LiNaPb2Br6 (R3) by PET-OMat-S+D3(BJ) (machine-learned potential) -> single-crystal elastic constant C44 9.24 GPa, highest zone-center phonon frequency of the computed cell 211.2 cm⁻¹, Voigt-Reuss-Hill Poisson ratio ν_VRH 0.347, polycrystalline P-wave velocity 2.457 km/s, transverse acoustic velocity vT in polycrystalline form 1.188 km/s, Debye temperature derived from elastic moduli 127.1 K
tetragonal MgTe (P4₂/mnm, No. 136) by PET-MAD-S 1.6+D3(BJ) (machine-learned potential) (remark: doubtful: the cell is unstable against strain in DFT) -> single-crystal elastic constant C44 9.64 GPa, Voigt-Reuss-Hill Poisson ratio ν_VRH 0.397
trigonal RhBa₂ (P3̄m1, No. 164) by DFT (PBEsol) -> single-crystal elastic constant C44 4.19 GPa, Voigt-Reuss-Hill Poisson ratio ν_VRH 0.296, polycrystalline P-wave velocity 1.979 km/s, transverse acoustic velocity vT in polycrystalline form 1.065 km/s, Debye temperature derived from elastic moduli 104.1 K
tetragonal InCu₃Se₄ (I4̄2m, No. 121) by SevenNet-0 (machine-learned potential) -> single-crystal elastic constant C44 18.79 GPa, Voigt-Reuss-Hill Poisson ratio ν_VRH 0.400, polycrystalline P-wave velocity 3.683 km/s, transverse acoustic velocity vT in polycrystalline form 1.506 km/s, Debye temperature derived from elastic moduli 178.1 K
tetragonal CoRhSrSi₂ (I4̄m2, No. 119) by PET-OMat-S (machine-learned potential) -> single-crystal elastic constant C44 72.79 GPa, Voigt-Reuss-Hill Poisson ratio ν_VRH 0.192, polycrystalline P-wave velocity 5.166 km/s, transverse acoustic velocity vT in polycrystalline form 3.190 km/s, Debye temperature derived from elastic moduli 403.7 K
tetragonal LiAgRb₂Te₂ (P4̄m2, No. 115) by PET-MAD-S 1.6 (machine-learned potential) -> single-crystal elastic constant C44 9.69 GPa, Voigt-Reuss-Hill Poisson ratio ν_VRH 0.279, polycrystalline P-wave velocity 2.870 km/s, transverse acoustic velocity vT in polycrystalline form 1.589 km/s, Debye temperature derived from elastic moduli 165.2 K
Al2NP (R3m) by DFT (PBEsol) -> single-crystal elastic constant C44 48.52 GPa, Voigt-Reuss-Hill Poisson ratio ν_VRH 0.297, Vickers hardness HV from an empirical formula 8.076 GPa, polycrystalline P-wave velocity 8.207 km/s, transverse acoustic velocity vT in polycrystalline form 4.411 km/s, Debye temperature derived from elastic moduli 595.3 K
LiCu3Cl4 (I-42m) by GFN1-xTB (tight binding) -> single-crystal elastic constant C44 17.22 GPa, highest zone-center phonon frequency of the computed cell 335.9 cm⁻¹, Voigt-Reuss-Hill Poisson ratio ν_VRH 0.387, polycrystalline P-wave velocity 4.271 km/s, transverse acoustic velocity vT in polycrystalline form 1.833 km/s, Debye temperature derived from elastic moduli 226.6 K
trigonal InB₃N₄ (P3m1, No. 156) by MACE-MPA-0 (machine-learned potential) (remark: doubtful: it relaxed to a cell whose proportions differ from the given one's by over 8%) -> single-crystal elastic constant C44 73.06 GPa, Voigt-Reuss-Hill Poisson ratio ν_VRH 0.275, polycrystalline P-wave velocity 8.440 km/s, transverse acoustic velocity vT in polycrystalline form 4.705 km/s, Debye temperature derived from elastic moduli 776.5 K
tetragonal Al₅Rh₄Ta (P4/mmm, No. 123) by MACE-MPA-0 (machine-learned potential) -> single-crystal elastic constant C44 119.5 GPa, Voigt-Reuss-Hill Poisson ratio ν_VRH 0.293, polycrystalline P-wave velocity 6.194 km/s, transverse acoustic velocity vT in polycrystalline form 3.349 km/s, Debye temperature derived from elastic moduli 460.3 K
tetragonal GaCuBr₄ (I4̄, No. 82) by SevenNet-0 (machine-learned potential) -> single-crystal elastic constant C44 7.18 GPa, Voigt-Reuss-Hill Poisson ratio ν_VRH 0.211
Sr4Te3 (R-3m) by PET-OMat-S (machine-learned potential) -> single-crystal elastic constant C44 11.25 GPa, Voigt-Reuss-Hill Poisson ratio ν_VRH 0.286, polycrystalline P-wave velocity 3.048 km/s, transverse acoustic velocity vT in polycrystalline form 1.667 km/s, Debye temperature derived from elastic moduli 159.3 K